Simulation summary

| Crystal | Symmetry | System | Theory | Remark | Result |
|---|---|---|---|---|---|
| bixbyite In2O3 | Ia-3 | Zn on In's site next to a vacancy of In, charge -1, spin 1/2, on the In site with 6 O at a mean 2.18 Å and the In site with 6 O at a mean 2.19 Å, about C1 symmetry, nucleus: In with 6 O at 2.14 to 2.35 Å, 3.21 Å from the atom with the most spin | DD-PBE0 on HSE06 geometries | - | quadrupole coupling eQVzz/h of ¹¹⁵In 178 MHz; net spin on the atom (in its Voronoi cell) -0.002 electrons |
| amorphous InGaZnO4 cooled from the melt at 3 K/ps | - | O atom (bonded to 3 In and 1 Ga at 2.06 to 2.35 Å), defect-free, quenched sample 7 | DFT (r2SCAN) | such values missed their lab check; a learned potential made the glass | quadrupole coupling C_Q of ¹⁷O 2.90 MHz; field-gradient asymmetry η 0.78 |
| I atom elimination from BiI2 upon gas-phase electron capture to leave the BiI⁻ anion | - | - | PBE0-D3(BJ)//ωB97X-D3(BJ) | not checked against measurements; a ground state's spin is unsure | thermochemical threshold energy at 0 K 0.06 eV |
| SiO2 in the amorphous state | - | reaction Si-O + HCl → Si-Cl + H-O of one molecule with one Si-O bond, at one 1.63 Å bond picked for a low product, with the attacked Si bonded to 4 O, and the leaving O to 2 Si at an angle of 143° to the bond | r2SCAN+rVV10 | not checked against measurements; a learned potential made the glass | energy of the molecule beside the bond before it reacts (relative to the free gas and the empty glass) -0.47 eV |
| a-In–Ga–Zn–O with cation ratio In:Ga:Zn = 5:1:6 | - | Zn atom (bonded to 4 O at 1.92 to 2.03 Å), defect-free, quenched sample 4 | HSE06 on r2SCAN geometries | such values missed their lab check; a learned potential made the glass | quadrupole coupling C_Q of ⁶⁷Zn 16.2 MHz |
| incorporated water (one molecule, as H2O or two hydroxyls) in amorphous In-Ga-Zn-O with [In]:[Ga]:[Zn] = 1:3:2 | - | at a site beside a void where it rests at charge 0 as two hydroxyls, with O bonded to Ga at 1.81 Å, Zn at 1.97 Å, and O bonded to Ga at 1.91 Å, Ga at 2.05 Å, Zn at 2.24 Å, Fermi level at the conduction band minimum, against water vapour | hybrid DFT (HSE06) | a learned potential made the glass; not checked against measurements, and a related check on crystals missed; without dispersion; one site in one model | formation energy (charge 0) -0.59 eV |
| CH3C(O)2CHC(CH)O* + O* → CH3C(O)2CC(CH)O* + OH* on Ru(10-15) | - | - | optB88-vdW//rev-vdW-DF2 | the same calculation in rev-vdW-DF2 missed its lab check | activation barrier from the separately adsorbed reactants 1.85 eV |
| polar Pca2₁ HfO2 containing Ca on 3.12% of cation sites together with compensating O-site vacancies on 1.56% of O sites | - | (001) film at -1% biaxial strain, one quasi-random Hf31CaO63 cell, uniform polarization reversal with the polar and spacer layers swapping roles | DFT-PBEsol | the same calculation in r2SCAN+rVV10 missed its lab check; real films switch at far lower fields | intrinsic coercive field from the path's steepest slope (forward) 14.3 MV/cm; intrinsic coercive field from the path's steepest slope (backward) 13.6 MV/cm |
| (001)-oriented polar orthorhombic HfO2 (space group Pca2_1) between short-circuited vanadium-terminated VN(111) electrodes | - | 8 cation planes thick, rock-salt VN strained to fit the film, abrupt single-domain model, polarization counted from cubic fluorite | LDA on r2SCAN+rVV10 geometries | the same calculation in HSE06 missed its lab check | electron barrier (interface that the polarization points away from) 1.23 eV; electron barrier (interface that the polarization points toward) 1.54 eV; hole barrier (interface that the polarization points away from) 3.10 eV; hole barrier (interface that the polarization points toward) 2.79 eV |
| gas-phase reaction [ZnCl(SMe)]2 → 2 ZnCl(SMe) | - | - | ωB97M(2)//PBE0-D3(BJ) | not checked against measurements | dissociation enthalpy at 298 K 131.2 kJ/mol |
| the gas-phase ligand exchange Pt(acac)2 + Al(CH3)3 → Pt(acac)(CH3) + Al(acac)(CH3)2 | - | acac: acetylacetonate | r2SCAN-D4//ωB97X-D3(BJ) | not checked against measurements; DFT didn't confirm the whole path; part of the path wasn't followed, so the barrier may be higher | transition-state enthalpy at 298 K (relative to the separated reactants, singlet path) -18.0 kJ/mol |
| an O vacancy in amorphous In-Zn oxide (In:Zn = 5:1) | - | mean over samples | DD-PBE0 | a learned potential made the glass; not checked against measurements | long-range migration barrier from the deepest site (charge +2) 1.19 eV |
| Ti(0001) + 0.8 Br nm⁻² (terrace) | - | etch step *TiBr2 + *Br → TiBr3(g) (the Ti is an adatom, and takes Br from the terrace), 1.19 nm² cell | rev-vdW-DF2//r2SCAN+rVV10 | not checked against measurements; its electronic state is in doubt; other bonds change too; r2SCAN+rVV10's magnetism here may be an artefact | reaction energy (to the adsorbed products, before desorption) 0.21 eV |
| Ir | Fm-3m, cubic | Cl hopping between interstitial positions, under 1 bar each of HCl and H2, as if the solution stayed dilute and no compound formed | r2SCAN+rVV10 + harmonic transition-state theory on rescaled r2SCAN geometries and vibrations | not checked against measurements; the small cell strains the interstitial, raising its energy; the small cell strains the saddle, raising its energy | log10 of the permeability in atoms/(m s) (100 °C) -136.0; log10 of the permeability in atoms/(m s) (400 °C) -67.8; log10 of the permeability in atoms/(m s) (800 °C) -36.1 |
| 2H-WS2 | P6_3/mmc, hexagonal | Ru incorporated on the W sublattice (RuW) | r2SCAN+rVV10 | the spin is unsure; a lower state may be missing | unpaired electrons (charge -1) 1; local moment on the Ru atom (charge -1, in its PAW sphere) 0.28 μB |
| PdSi | Pnma | interstitial O | DFT (r2SCAN) | - | relaxation volume (192-site supercell) 10.4 Å³; distance from the defect atom to the nearest Si atom 1.72 Å; Bader charge of the O defect atom -1.76 e |